| formula | space group | case | method | remark | result |
|---|---|---|---|---|---|
| Ta((CH3)3CNH2)(NH) adsorbed on N-terminated ε-TaN(10-11) | - | - | rev-vdW-DF2 | - | smallest bond length between Ta of the adsorbate and N of the surface 2.10 Å; shortest bond from adsorbate Ta to surface Ta 2.69 Å; smallest bond length between N of the adsorbate and Ta of the surface 2.17 Å; intramolecular C–C bond length of the adsorbed species 1.53 Å; maximum Ta–N bond distance in the adsorbate 2.27 Å; carbon–nitrogen bond length in the adsorbate 1.50 Å |
| wurtzite AlN co-doped with Zn (16.7% of cation sites) and Ti (16.7% of cation sites) | - | (0001) layer biaxially strained by +3%, one Al32Zn8Ti8N48 quasirandom cell, no configurational averaging | HSE06 on r2SCAN+rVV10 geometries | this method missed its lab check | calculated E_g (counting any defect levels) 2.51 eV |
| scission of CH3NH2* into CH2NH2* and H* on the (011) face of PtSi terminated by Si (axes b < a < c) | - | - | optB88-vdW//rev-vdW-DF2 | not checked against measurements | ΔE_rxn (species adsorbed separately) 0.03 eV |
| Al(N(CH3)2)* → Al* + N(CH3)2* on Al-terminated Al3Ti(110) | - | - | r2SCAN+rVV10//rev-vdW-DF2 | this method puts whole depositions too far uphill | ΔE_rxn (species adsorbed separately) -0.17 eV |
| a-SiO2 (4.1 Si-CH3/nm²) | - | C atom (in C2H4; bonded to 2 H and C, and to C of the surface) of reacted C2H4 (turned into C3H7 (with CH3 from the slab, on Si)), areal coverage of 0.69 per square nanometer | HSE06 ΔSCF on r2SCAN+rVV10 geometries | not checked against measurements; one small patch, and a learned potential made the glass; other products may be lower | BE(C 1s) − BE(C 1s, C bonded to 2 H and C in C2H4 gas) -1.00 eV |
| clean Si(100)-p(2×2) with buckled dimers | - | reacted WOCl4 (split into Cl2OW (on Si) and 2 × Cl (on Si)), areal coverage of 0.85 per square nanometer | r2SCAN on r2SCAN+rVV10 geometries | other products may be lower | vacuum-level shift upon adsorption (vs. the adsorbate-free surface) -0.02 eV |
| LiSn | P2/m | r²SCAN meta-GGA geometry, axes labelled c, a, b from longest to shortest | r2SCAN + Boltzmann transport with a constant mean free path | this method missed its lab check; the bands' parts of the mean Hall coefficient nearly cancel, so unequal scattering could change even its sign; so anisotropic that a polycrystal's value can lie far from the mean | Hall carrier density at 295 K from the absolute value of the average Hall coefficient 5.91 ×10²² cm⁻³; carrier Hall mobility normalised to a mean free path of 1 nm at 295 K 0.774 cm²/(V s) |
| InP(100)-(2×2), ending in P dimers with one H each | - | etch step *In + *PH + HF(g) + HF(g) → *In-F + *PH-H + HF(g) (HF splitting its H-F bond over In and PH, with a second HF as the proton's relay), surface unit cell of 1.39 nm² | transition-state theory on HSE06-D3(BJ)//r2SCAN+rVV10 | not checked against measurements | log10 of the rate constant (s⁻¹) from the adsorbed state at 25 °C -2.0; log10 of the rate constant (s⁻¹) from the adsorbed state at 250 °C 4.2; log10 of the rate constant (s⁻¹) from the adsorbed state at 600 °C 7.5 |